Simulation summary

Compound & Symmetry & Functional & Result \\
\hline
Bi$_3$SmO$_6$ & #146 & r2SCAN meta-GGA & theoretical density 8.95 g cm⁻³; formation energy with respect to competing phases 55 meV per atom \\
Li7Ba2NiN4 & Imm2 & r2SCAN meta-GGA & theoretical density 3.60 g cm⁻³; formation energy with respect to competing phases 14 meV per atom; atomization energy per atom 3.27 eV per atom; DOS at E$_F$ 0.06 per eV per atom \\